PBEsol on HSE06 geometries run on SiO2 on Si(111), O vacancy (charge 0; 5.6 Å into the amorphous SiO2 from the interface; nearest its centre are Si at 1.2 Å, Si at 1.3 Å and O at 2.3 Å) in a stack (remark: atoms' shifts narrowly missed their lab check; one small model of the interface) finished: initial-state Si 2p binding-energy shift caused by the defect (one atom 3.3 Å from the defect's centre) = 0.01 eV, initial-state Si 2p binding-energy shift caused by the defect (one atom 3.6 Å from the defect's centre) = -0.07 eV, initial-state Si 2p binding-energy shift caused by the defect (one atom 3.7 Å from the defect's centre) = -0.04 eV, initial-state O 1s binding-energy shift caused by the defect (one atom 3.7 Å from the defect's centre) = 0.03 eV